First-principles data

## Mo$_2$Zn$_9$Al$_3$ in P-3m1
r²SCAN results
size of the Al NMR quadrupolar coupling C$_Q$: 18.3 MHz
position of the highest-frequency peak in the aluminum NQR spectrum: 5.34 MHz

## Ba$_2$In$_4$Ga$_3$Sn in P-4m2
r²SCAN results
elastic stiffness C11: 60.1 GPa
elastic stiffness C12: 41.7 GPa
elastic stiffness C13: 29.0 GPa
elastic stiffness C33: 80.1 GPa
elastic stiffness C44: 33.5 GPa
elastic stiffness C66: 23.6 GPa

## Cs$_4$La$_3$PuTe$_8$ in R-3m
r2SCAN+rVV10 results
hole effective mass m$_h$* in the (001) plane: 4.8 m₀
m$_h$* (∥ c): 27 m₀

## KCaSbI$_6$ in P312
r2SCAN+rVV10 results
I 5p-band center vs. VBM (occupied states): -1.33 eV

## AlGeTe$_3$ in Cmc2$_1$
r2SCAN+rVV10 results
Te 5p electron count per atom (filled states): 4.2
tellurium 5p band centre (filled states only, Fermi level at zero): -2.42 eV

## Ba$_3$CaP$_2$Br$_2$ in Cm
r2SCAN + spin-orbit coupling results
valence-band spin-splitting energy: 10 meV
spin-splitting parameter α of the valence band: 0.06 eV Å
CB spin splitting: 0.00 meV

## MgSnP$_2$O$_7$ in P-1
r2SCAN + spin-orbit coupling results
valence-band spin-splitting energy: 0.00 meV
spin-splitting parameter α of the valence band: 0.00 eV Å
CB spin splitting: 0.00 meV
conduction-band spin-splitting coefficient α: 0.00 eV Å

## Pd6AuIn in C2/m
r²SCAN results
Pd 4d electron count per atom (filled states): 9.4
palladium 4d band centre (filled states only, Fermi level at zero): -2.36 eV
Au 5d electron count per atom (filled states): 9.7
gold 5d band centre (filled states only, Fermi level at zero): -4.06 eV
In 5s electron count per atom (filled states): 1.1
indium 5s band centre (filled states only, Fermi level at zero): -6.38 eV

## Mg$_{30}$CoAlO$_{32}$ in P4/mmm
r2SCAN+U results
B/G: 1.28
longitudinal wave velocity: 9.61 km/s
transverse acoustic velocity: 5.95 km/s
average speed of sound: 6.56 km/s
Debye temperature (Θ$_D$): 929 K
minimum lattice contribution to the thermal conductivity: 2.7 W/m·K

## Rh$_2$Pt$_6$Zn in C2/m
r²SCAN results
average net Bader charge per Rh atom: 0.18 e
average net Bader charge per Pt atom: -0.18 e
average net Bader charge per Zn atom: 0.72 e

## HfZr2FeRh2Al3 in Amm2
r²SCAN results
DOS(E$_F$) (with SOC): 0.51 per eV per atom
cohesive energy including spin-orbit coupling: 5.49 eV/atom

## Ti$_6$C$_3$P in P2$_1$/m
r²SCAN results
calculated band-gap energy: 0.00 eV

## HfNi$_4$Al$_3$ in P4/mmm
r²SCAN results
Hf 5d electron count per atom (filled states): 3.2
hafnium 5d band centre (filled states only, Fermi level at zero): -3.30 eV
Ni 3d electron count per atom (filled states): 8.9
nickel 3d band centre (filled states only, Fermi level at zero): -2.41 eV
Al 3p electron count per atom (filled states): 2.5
aluminum 3p band centre (filled states only, Fermi level at zero): -4.11 eV

## lanthanum tetraphosphate in C2/c
r²SCAN results
B/G: 1.54
longitudinal wave velocity: 5.35 km/s
transverse acoustic velocity: 3.16 km/s
average speed of sound: 3.50 km/s
Debye temperature (Θ$_D$): 427 K
minimum lattice contribution to the thermal conductivity: 1.1 W/m·K

## KVP$_2$O$_7$ in P2$_1$/c
r2SCAN+U results
m$_e$* along c: 4.8 m₀
conduction-band effective mass along b: 12 m₀

## LaMgPt in Pnma
r²SCAN results
CIELAB lightness L*: 79
CIELAB a* (+ red, − green): -2
CIELAB b* (+ yellow, − blue): 8
CIELAB chroma: 8

## La$_2$MgPt$_3$Ge$_4$ in P-4m2
r²SCAN results
average interband ε₂ between 800 and 2500 nm: 23

## Pt$_4$Sn$_5$ in P6$_3$/mmc
r²SCAN results
(ρλ)_max (worst transport axis): 29.3 ×10⁻¹⁶ Ω m²

## Zr$_5$Ru$_4$Au in P4/mmm
r²SCAN results
DOS(E$_F$) (with SOC): 0.40 per eV per atom

## BaWF$_6$ in C2/m
r2SCAN+U results
saturation magnetic polarisation J$_s$: 0.19 T

## Dy$_2$Ti$_3$Si$_4$ in P4$_1$2$_1$2
r²SCAN results
ħω_p (intraband, unscreened): 1.72 eV
unscreened plasma energy (minimum over polarisation directions): 1.31 eV
lowest bulk plasmon energy: 17.07 eV
opaque-surface solar absorptance α$_{sol}$: 50 %
fraction of daylight transmitted by a 10-nm-thick film: 27 %
energy width ΔE of the hyperbolic window: 0.00 eV

## Be3Al2Si6O18 in P6/mcc
r²SCAN results
band-gap shift per unit pressure: 25.4 meV/GPa
calculated volumetric deformation potential of the energy gap: -4.72 eV
calculated derivative of the smallest direct gap with respect to ln V: -4.85 eV
bulk modulus of elasticity: 186 GPa
lab value: bulk modulus = 170 GPa (beryl, single crystal, isothermal, single-crystal XRD compression)

## AsPO$_5$ in C2/c
r²SCAN results
average volume of arsenic atoms by Bader partitioning: 5.6 Å^3
average volume of phosphorus atoms by Bader partitioning: 2.7 Å^3
average volume of oxygen atoms by Bader partitioning: 13.2 Å^3

## PdPtBi$_4$ in P2$_1$/c
r2SCAN+rVV10 results
Pd 4d electron count per atom (filled states): 9.3
palladium 4d band centre (filled states only, Fermi level at zero): -3.39 eV
Pt 5d electron count per atom (filled states): 9.0
platinum 5d band centre (filled states only, Fermi level at zero): -3.50 eV
Bi 6s electron count per atom (filled states): 1.8
bismuth 6s band centre (filled states only, Fermi level at zero): -10.93 eV